At the DFT (r2SCAN) level, a Zn atom (bonded to 4 O; 3.64 Å from the defect) at an O vacancy (charge 0; the missing O was bonded to 2 In and 2 Zn; nearest metals In at 1.4 Å, Zn at 2.1 Å, In at 2.7 Å, Zn at 3.2 Å and Zn at 3.3 Å) in amorphous In-Zn oxide (In:Zn = 1:3) (remark: not checked against measurements; a learned potential made the glass; includes a lasting rearrangement of the glass; with the core hole its sign may differ) shows an initial-state zinc 1s core-electron binding energy minus its mean value in the film without defects of 0.42 eV and a Zn 1s binding energy shift in the initial-state approximation, relative to the same atom without the defect of -0.01 eV.

At the RPBE//r²SCAN+rVV10 level, the reaction Zn* + 2 F* + 2 HCOOH(g) → Zn vacancy + Zn(HCOO)2(g) + 2 HF(g) at a top Zn atom (originally bonded to 5 F) on ZnF2(110) (1.65 nm² cell) (remark: r2SCAN+rVV10 missed its lab check on which materials etch) shows an overall energy of reaction per atom etched of 1.66 eV.

At the HSE06 on r²SCAN+rVV10 geometries level, the 180° domain wall on (11-20) in R3c LiTaO3 (the Y wall, at -3% biaxial strain across the polar axis) (remark: not checked against measurements) shows a calculated energy gap (of a single domain, on the supercell's k-mesh) of 5.5 eV, a calculated energy gap (with the walls, on the supercell's k-mesh) of 5.1 eV, a valence-band edge shift with respect to the single domain of 0.06 eV and a ΔE_c relative to a single domain of -0.32 eV.

At the rev-vdW-DF2//r²SCAN+rVV10 level, the reaction [C2H3O2]* + Zr(NMe2)4 → NMe2* + [C2H3O2]Zr(NMe2)3* (Zr(NMe2)4 = tetrakis(dimethylamido)zirconium) at a full inhibitor layer of acetic acid (bound by AcOH → C2H3O2* + ½ H2; 6.7 per nm²), less one molecule per cell, on clean Cu(111) (1.48 nm² supercell) (remark: not checked against measurements; from a constrained structure, not a true saddle; the top may be a constrained point on the way into the layer) shows an E_TS − E(separated reactants) of 0.10 eV.

According to HSE06-D3(BJ)//r²SCAN+rVV10, the reaction N-H* + TaCl5 → N-TaCl4* + HCl on amorphous Si3N4 surface with 4.3 NH2 nm⁻² and 4.3 NH nm⁻² (1.16 nm² supercell) (remark: not checked against measurements; its edge-sharing tetrahedra may be unusually reactive; one patch of a glass that a learned potential made; the adsorbed by-product has given its proton to another atom; the slab has a lower form) has a reaction energy to the adsorbed products, relative to the separated reactants of -1.81 eV and a desorption energy of the gaseous by-product of 0.75 eV.

According to r²SCAN+rVV10, one Au atom on free-standing monolayer 1H-MoTe2 with one Mo vacancy (at the transition state for passing through) has a distance from the sheet's mid-plane of 3.56 Å, a net Bader charge of Au of -0.22 e, a Hirshfeld spin moment of Au of 0.02 Bohr magnetons, a total magnetic moment of 3 Bohr magnetons, a shortest Au–Te distance d_min of 2.61 Å and a ΔE_def(sheet) of 0.46 eV.

At the ωB97M-V//ωB97X-D3(BJ) level, gaseous CF2=C=CF2 (name: tetrafluoroallene) (remark: not checked against measurements) shows a vertical photodetachment energy of the anion of 1.88 eV.

At the harmonic transition-state theory on rev-vdW-DF2 level, the reaction CHC* → C2* + H* on Ir(111) (remark: this method missed its lab check on barriers) shows a log10(k_f/s⁻¹) at 200 °C of -0.7, a log10(k_f/s⁻¹) at 300 °C of 1.7, a log10(k_f/s⁻¹) at 400 °C of 3.5 and a log10 of the reverse rate constant in s⁻¹ at 300 °C, per site at unit coverages of 6.8.

At the rev-vdW-DF2 level, Ta(CH3O)3* → Ta(CH3O)2* + CH3O* on Al-terminated Al3Ta(110) shows a Ta-O bond length in the transition state (breaking bond) of 3.14 Å, a ν_imag of the transition state (magnitude, slab frozen) of 144 1/cm, a net QTAIM charge on the adsorbate in the transition state of -2.00 e and a ΔE_ZPE‡ for the forward reaction of -0.04 eV.

At the transition-state theory on HSE06-D3(BJ)//r²SCAN+rVV10 level, the reaction O-H* + Hf(NMe2)4 → O-Hf(NMe2)3* + HNMe2 (Hf(NMe2)4 = tetrakis(dimethylamido)hafnium) at a full inhibitor layer of butylphosphonic acid (bound by BuPO3H2 + OH* → PC4H10O3* + H2O; 4.5 per nm²) on hydroxylated monoclinic ZrO2(-111), with 4.5 bridging OH per nm² (1.33 nm² cell, gas at 10 Pa) (remark: not checked against measurements; from a constrained structure, not a true saddle; the final products' energy is unknown; the reference layer relaxed to a lower form; with estimated vibrations) shows a log10 of the site-normalized net reaction rate in s⁻¹ at 150 °C, with competing channels neglected of -134.0, a log10 of the site-normalized net reaction rate in s⁻¹ at 250 °C, with competing channels neglected of -110.0 and a log10 of the site-normalized net reaction rate in s⁻¹ at 350 °C, with competing channels neglected of -93.6.

At the rev-vdW-DF2//r²SCAN+rVV10 level, the etch step (*Si)GeI3 + I2(g) → *SiI + GeI4(g) (I2 breaking the last Ge-Si back bond) on Si(111), with one H on each top Si atom (1.15 nm² cell) (remark: not checked against measurements; crowded by its periodic images) shows an E_ads of the reactant prior to reaction (more negative = stronger binding) of -0.58 eV.

At the hybrid DFT (HSE06) level, interstitial lithium in monoclinic HfO2 (P21/c) (remark: a lower state may be missing; the carriers may be the host's own; this method missed its lab check on levels) shows a zero-phonon transition energy for hole capture by the q = 0 defect of 5.43 eV, a reorganisation energy λ for hole capture by a centre of charge 0 of 0.91 eV, a mean phonon energy of the q → q + 1 hole-capture transition with q = 0 of 65 meV, a lower bound on the Huang–Rhys factor S for hole capture in charge state 0 of 13.8, a classical hole capture barrier (q = 0) of 5.65 eV and a free-to-bound emission peak (radiative hole capture, initial q = 0) of 4.52 eV.

At the HSE06 on r²SCAN geometries level, a Ga atom (bonded to 4 O at 1.86 to 1.90 Å) (the higher in coupling of 2 such) in amorphous oxide with a metal composition of In:Ga:Zn = 1:4:1 (pristine, quenched model 1) (remark: such values missed their lab check; a learned potential made the glass) shows a quadrupole interaction constant C_Q of the ⁷¹Ga nucleus of 22.2 MHz.

At the r²SCAN ΔSCF level, an In atom (with a share of the trapped electrons; neighbours O at 2.09, 2.10, 2.14 and 2.19 Å; nearest metal In at 2.95 Å; 3.92 Å from the defect) at interstitial H (charge -1; as a hydroxyl; nearest metals In at 2.6 Å, In at 2.6 Å, Zn at 2.7 Å, In at 2.7 Å and In at 2.9 Å) in amorphous In-Zn oxide (In:Zn = 1:1) (remark: not checked against measurements; a learned potential made the glass; it may ionize in a larger cell; metals trap two of the electrons, and in HSE06 such forms are almost never as stable as charge +1; without the cell's charged background, about 0.2 eV higher per unit of positive charge) shows an In 3d XPS binding energy shift vs. the mean over In atoms in the defect-free film of -0.03 eV.

At the rev-vdW-DF2 level, Al(CH3)2Cl2/γ-TiAl(110) (Al-terminated) (remark: this method missed its lab check; some starts fell apart, so it may be short-lived) shows a formation energy ΔE_f with respect to solid aluminum and gaseous CH4, HCl and H2 of -2.47 eV.

According to r²SCAN + a Boltzmann size-effect model, cubic Laves phase Al2Lu (Fd-3m) ((001) top surface, current in that plane and perpendicular to [110], single crystal with fully diffuse surfaces) (remark: not checked against measurements; its bulk resistivity comes from a calculation that missed its lab check) has an electrical resistivity at T = 295 K for a square cross-section interconnect line with 5 nm width of 49.0 μΩ cm, an electrical resistivity at T = 295 K for a square cross-section interconnect line with 10 nm width of 34.6 μΩ cm and an electrical resistivity at T = 295 K for a square cross-section interconnect line with 20 nm width of 27.3 μΩ cm.

At the TASK on r²SCAN+rVV10 geometries level, a shorted MIM capacitor with a wurtzite Al0.67Sc0.33N(0001) dielectric and Ta(110) electrodes (8 cation planes thick, ordered alloy with zigzag chains of the rarer cation, bcc Ta strained to fit the film, single domain) (remark: not checked against measurements; the electrode is strained by up to 5.2%; an interface reacted) shows an internal electric field along the film normal (positive along the polarization) of 0.9 MV/cm.

At the DFT (PBEsol) level, polar orthorhombic (Pca21) ZrO2 with Gd on 6.25% of the cation sites, Ti on 3.12% of the cation sites and compensating vacancies on 1.56% of the O sites (stress-free, one quasi-random Zr29Gd2TiO63 cell, uniform polarization reversal with oxygen crossing the cation planes, through Pbcm) (remark: the same calculation in r2SCAN+rVV10 missed its lab check; real films switch at far lower fields) shows a forward intrinsic coercive field (maximum-slope estimate from the switching path) of 13.9 MV/cm and an E_c (intrinsic, max. path slope, backward) of 15.0 MV/cm.

According to LAK on r²SCAN geometries, an In atom (neighbours O at 2.03, 2.13, 2.22, 2.23, 2.28 and 2.31 Å; nearest metal Zn at 3.14 Å; 4.95 Å from the defect) at an O vacancy holding one H (charge 0; as H on metal; the missing O was bonded to 3 In and 1 Zn; nearest metals Zn at 1.9 Å, In at 2.2 Å, In at 2.8 Å, In at 3.4 Å and Zn at 3.8 Å) in amorphous oxide with a metal composition of In:Ga:Zn = 1:1:2 (remark: a learned potential made the glass; this form is never the stable one in HSE06) has an atomic s spin population ρ_s in the PAW sphere of 0.001 electrons, a n_p↑ − n_p↓ within the atomic PAW sphere of 0.000 electrons and a d spin density integrated over the atom's PAW sphere of 0.000 electrons.

At the DFT (r2SCAN) level, cleavage along a (0001) plane doped with Si at Ru sites in Ru (P63/mmc) (1 Si per 4 primitive in-plane unit cells (planar density 3.95 × 10¹⁴ cm⁻²), electrically neutral cell, fracture plane between layers initially 2.13 Å apart) shows a cleavage stress σ at an opening of 0.25 Å (unrelaxed) of 30.9 GPa, a cleavage stress σ at an opening of 0.45 Å (unrelaxed) of 36.5 GPa, a cleavage stress σ at an opening of 0.65 Å (unrelaxed) of 34.9 GPa, a cleavage stress σ at an opening of 0.9 Å (unrelaxed) of 29.9 GPa, a cleavage stress σ at an opening of 1.4 Å (unrelaxed) of 18.1 GPa and a cleavage stress σ at an opening of 2.2 Å (unrelaxed) of 6.40 GPa.

At the r²SCAN+rVV10 level, the surface obtained by adsorbing 1.7 HBr per nm² on bare a-InGaZnO4 (1.16 nm² surface cell) (remark: a rebuilt layer, which a real surface needn't reach; one patch of a glass that a learned potential made) shows a Q_Bader (mean, before modification) of surface O that ends up bonded to 1 added H of -1.20 e, a post-modification mean Bader charge of surface O bound to 1 added H of -1.23 e, a mean length of the intact back bonds to Ga, In before the modification (surface O bonded to 1 H of the added atoms) of 1.864 Å and a mean length of the intact back bonds to Ga, In after the modification (surface O bonded to 1 H of the added atoms) of 1.930 Å.

At the DFT (LDA) level, polar orthorhombic (space group No. 29) Hf0.5Zr0.5O2 co-substituted with Al (3.12% of cation sites) and Sc (3.12% of cation sites) plus compensating O-site vacancies (1.56% of O sites) (fully relaxed, one Hf15Zr15AlScO63 special quasirandom structure (SQS), single-domain, x_1 along the long axis and x_3 along P, with P referenced to fluorite) (remark: not checked against measurements) shows a d33 of -2.7 pm/V, a d31 of -1.5 pm/V, a d32 of -2.4 pm/V, a d15 of -1.5 pm/V, a d24 of 9.6 pm/V and an effective piezoelectric coefficient d33,f of a clamped film along c of -4.01 pm/V.

According to rev-vdW-DF2//r²SCAN+rVV10, the reaction HfCl2* + 2 F* → Hf vacancy + HfF2Cl2(g) at a top Hf atom (originally bonded to 6 F) on (100) surface of HfF4 (1.52 nm² surface cell) (remark: not checked against measurements; a state may be metastable) has an etch product desorption energy of 2.46 eV.

According to r²SCAN+rVV10, one Ta adatom on free-standing monolayer 1H-MoS2 with a pore made by emptying the three S columns around one ring (where the atom settles on the sheet) (remark: this method missed its lab check) has a distance from the sheet's mid-plane of 1.53 Å.